First-principles data

Sr2CaP4 (Fdd2) | r²SCAN and r²SCAN+rVV10 (remark: signs depend on the cell's orientation) | electronic contribution to the Pockels coefficient r51: 1.06 pm/V | electronic contribution to the Pockels coefficient r13: 0.87 pm/V | electronic contribution to the Pockels coefficient r23: -0.79 pm/V | electronic contribution to the Pockels coefficient r42: -0.83 pm/V | electronic contribution to the Pockels coefficient r33: -0.21 pm/V
SrSiP2 (I-42d) | r²SCAN (remark: signs depend on the cell's orientation) | electronic contribution to the Pockels coefficient r63: -1.35 pm/V | electronic contribution to the Pockels coefficient r41: -1.56 pm/V